{"formula": "interstitial carbon near the 4H-SiC(112̄0)/SiO₂ interface", "case": "0.9 Å from interface 1 in the amorphous SiO₂ layer, with 1 C and 2 Si nearest neighbors at charge +2 versus 1 C and 2 Si at charge -2", "xc": "TASK", "remark": "one site in one model; includes a wider rearrangement of the stack; the same calculation in HSE06 missed its lab check", "transition level above valence band of 4H-SiC (+1/0) [eV]": 0.34}